Calculated properties

crystal  functional  remark  result
interface of InAsSb (Sb content 6.25%) with InGaSb (In content 25%), coherently strained to (001)-oriented GaSb  HSE06 with spin–orbit coupling  -  ΔE_c (In0.25Ga0.75Sb relative to InAs0.9375Sb0.0625) 0.784 eV; ΔE_v (InAs0.9375Sb0.0625 relative to In0.25Ga0.75Sb) -0.592 eV; calculated energy gap of InAs0.9375Sb0.0625 0.208 eV; calculated energy gap of In0.25Ga0.75Sb 0.400 eV
interface of SrZr0.5Ti0.5O3 with KNbO3, coherently strained to (001)-oriented SrZr0.5Ti0.5O3  a dielectric-dependent hybrid with spin–orbit coupling  this method failed a lab check: barrier for electrons  ΔE_c (KNbO3 relative to SrZr0.5Ti0.5O3) -1.359 eV
Al0.125Ga0.875As/GaAs0.875Sb0.125 on GaAs0.875Sb0.125(001)  HSE06 with spin–orbit coupling  -  ΔE_c (GaAs0.875Sb0.125 relative to Al0.125Ga0.875As) -0.112 eV; ΔE_v (Al0.125Ga0.875As relative to GaAs0.875Sb0.125) -0.200 eV; calculated energy gap of Al0.125Ga0.875As 1.305 eV; calculated energy gap of GaAs0.875Sb0.125 0.993 eV
interface of PbTiO3 with K0.5Na0.5NbO3, coherently strained to (001)-oriented KNbO3  a dielectric-dependent hybrid with spin–orbit coupling  this method failed a lab check: barrier for electrons  ΔE_c (K0.5Na0.5NbO3 relative to PbTiO3) -0.403 eV
interface of AlGaAs (Al content 87.5%) with GaAs, coherently strained to (110)-oriented GaAs  HSE06 with spin–orbit coupling  -  ΔE_c (GaAs relative to Al0.875Ga0.125As) -0.152 eV; ΔE_v (Al0.875Ga0.125As relative to GaAs) -0.504 eV; calculated energy gap of Al0.875Ga0.125As 1.961 eV; calculated energy gap of GaAs 1.304 eV
interface of In0.0625Ga0.9375As0.25P0.75 with In0.0625Al0.8125Ga0.125P, coherently strained to (001)-oriented GaP  HSE06 with spin–orbit coupling  -  ΔE_c (In0.0625Al0.8125Ga0.125P relative to In0.0625Ga0.9375As0.25P0.75) -0.453 eV; ΔE_v (In0.0625Ga0.9375As0.25P0.75 relative to In0.0625Al0.8125Ga0.125P) 0.682 eV; calculated energy gap of In0.0625Ga0.9375As0.25P0.75 1.933 eV; calculated energy gap of In0.0625Al0.8125Ga0.125P 2.162 eV
interface of Hg0.375Mg0.625S0.8125Te0.1875 with HgCdS (Hg content 12.5%), coherently strained to (001)-oriented InP  HSE06 with spin–orbit coupling  -  ΔE_c (Hg0.125Cd0.875S relative to Hg0.375Mg0.625S0.8125Te0.1875) -0.300 eV; ΔE_v (Hg0.375Mg0.625S0.8125Te0.1875 relative to Hg0.125Cd0.875S) 0.306 eV; calculated energy gap of Hg0.375Mg0.625S0.8125Te0.1875 1.829 eV; calculated energy gap of Hg0.125Cd0.875S 1.835 eV
interface of GaAsP (P content 93.75%) with GaAsP (P content 50%), coherently strained to (001)-oriented GaAs0.5P0.5  HSE06 with spin–orbit coupling  -  ΔE_c (GaAs0.5P0.5 relative to GaAs0.0625P0.9375) 0.241 eV; ΔE_v (GaAs0.0625P0.9375 relative to GaAs0.5P0.5) -0.159 eV; calculated energy gap of GaAs0.0625P0.9375 1.922 eV; calculated energy gap of GaAs0.5P0.5 2.005 eV